DFT results

Task: estimate the r2SCAN+rVV10 result for Li2MgH4 (Cmmm).
Answer: computed VBM–CBM gap 4.52 eV

Task: estimate the G₀W₀@r2SCAN result for Zr2B3 (Cmcm).
Answer: excited-electron lifetime at 2 eV from one-shot GW 12.3 fs, electron IMFP at 2 eV (G0W0) 7.9 nm, electron IMFP at 5 eV (G0W0) 1.4 nm, quasihole lifetime at 2 eV from one-shot GW 8.1 fs and inelastic mean free path (IMFP) of 2 eV holes from G₀W₀ 2.3 nm

Task: estimate the r²SCAN result for BaRuTeO6 (P312).
Answer: density ρ 5.53 g/cm3, energy above the convex hull of competing phases -12 meV per atom and cohesion energy 4.78 eV per atom

Task: estimate the r2SCAN+rVV10 result for InPbBi (Pnma).
Answer: middle principal plasma frequency normalised by the highest 0.85, flat-surface absorptance averaged over the solar spectrum 21 %, T_vis (daylight, 200 nm thick film) 0.00 %, localized surface plasmon resonance quality factor −ε_1/ε_2 at 555 nm 1.04, R(555 nm) 78 % and polarization contrast in reflectance at 555 nm 3 points